Calculated properties

Compound & Space group & System & Theory & Density of electronic states g(E) within roughly 0.4 eV on either side of the Fermi level [states/eV per atom] \\
\hline
Al2HfMg & No. 123 & - & r2SCAN & 0.311 \\
CuNi4Y2P3 & No. 115 & neutral Cu-on-Ni antisite defect (Cu_Ni) (site 3 of 3), 40-atom cell & PBEsol & 0.527 \\
NbZrHf2N4 & No. 25 & Ru replacing Nb (Ru_Nb), 1 in 4 & HSE06 & 0.234 \\
MoZr4HfN6 & No. 6 & neutral Mo-on-Zr antisite defect (Mo_Zr) (site 2 of 4), 24-atom cell & HSE12s & 0.361 \\
Pb3NiY5 & No. 193 & - & LDA & 0.733 \\
CuPt2Y & No. 139 & Lu replacing Y (Lu_Y), 1 in 8 & BEEF-vdW & 0.340 \\
Hf5BN4 & No. 87 & - & OFR2 & 0.248 \\
Al2NiRh & No. 123 & Pt replacing Rh (Pt_Rh) (next to 8 Al and 6 Ni), 8.33% Pt & r²SCAN+rVV10 & 0.478 \\